First-principles data

## gaseous BEt2Cl, name: chlorodiethylborane
ωB97X-D3(BJ) results
energy of zero-point vibrations: 3.722 eV

## tetragonal germanium(IV) oxide, hydrogen-silicon pair (H$_{\mathrm{i}}$–Si$_{\mathrm{Ge}}$), charge +1, atom: O with 1 H at 0.99 Å, 2 Ge at 2.02 Å and 1 Si at 2.04 Å, 1.0 Å from the defect
HSE06 ΔSCF on r²SCAN geometries results
remark: such values missed their lab check
O 1s core-level binding energy shift from the defect-free crystal: 2.16 eV

## GaCl$_{3}$ adsorbate on hydroxylated hexagonal wurtzite ZnO(10-10) with surface densities of 3.0 nm⁻² terminal OH, 3.0 nm⁻² bridging OH and 3.0 nm⁻² H$_{2}$O, molecularly adsorbed at 0.75 per nm²
RPBE-D3//r²SCAN+rVV10 results
remark: not checked against measurements; counts from the monomer, though the vapour can be largely dimers; a bond of the surface opens
binding energy to the surface (negative if bound): -1.80 eV

## gas-phase reaction Si(OMe)3(OtBu) → Si(OMe)2(OtBu) + OMe
a collision-limit estimate on PBE0-D3(BJ) results
remark: not checked against measurements
upper-limit estimate of log10(k$_{∞}$ / s⁻¹) at T = 200 °C: -34.1
upper-limit estimate of log10(k$_{∞}$ / s⁻¹) at T = 300 °C: -24.7
upper-limit estimate of log10(k$_{∞}$ / s⁻¹) at T = 400 °C: -18.1

## perovskite-type CaZrO$_{3}$, (111)-oriented film under 0% biaxial strain, space group P21/c
r²SCAN+rVV10 results
remark: not checked against measurements
O contribution to the valence band maximum: 0.96
fractional contribution of zirconium to the conduction band edge: 0.86
fractional contribution of oxygen to the conduction band edge: 0.08
fractional contribution of calcium to the conduction band edge: 0.06

## bcc Mo(110) / 6 atomic planes of O-terminated monoclinic MoO2(010) / bcc Mo(110) junction, stack listed bottom to top, 12:3:12 surface unit cells, maximum strain 2.8%, twist between close-packed rows of successive crystals 12° then 12°
LAK + Landauer transport results
remark: the same calculation in r2SCAN missed its lab check on sharp joins of pure metals; an idealized interface; a layer is distorted or partly rebuilt; a lower structure may exist
specific resistance: 3.49 fΩ m²
average electron reflection coefficient: 79.8 %
Landauer conductance per unit area: 0.2289 ×10¹⁵ S/m²

## CH$_{2}$C(CH$_{2}$)NCHC* → CH$_{2}$C(CH$_{2}$)N* + CHC* on Si-terminated NiSi$_{2}$(111)
harmonic transition-state theory on rev-vdW-DF2 results
remark: this method missed its lab check on barriers
lg(k$_{fwd}$/s⁻¹) at 200 °C: -0.8
lg(k$_{fwd}$/s⁻¹) at 300 °C: 1.8
lg(k$_{fwd}$/s⁻¹) at 400 °C: 3.7
base-10 logarithm of the per-site reverse rate constant in s⁻¹ at 300 °C and unit coverages: 4.9

## hydroxylated m-HfO$_{2}$(-111) with terminal and bridging OH coverages of 2.3 and 2.3 nm⁻², C atom (in C9H24HfN3; bonded to 3 H and C; one of 3 alike) of the adsorbed product of the step O-H* + Hf(NEtMe)4 → O-Hf(NEtMe)3* + HNEtMe, adsorption density 0.76 nm⁻²
PBEsol ΔSCF on r²SCAN+rVV10 geometries results
remark: not checked against measurements; the product may have lower forms
ΔBE(C 1s) vs. C bonded to 3 H and 1 C in Hf(NEtMe)4(g): -0.15 eV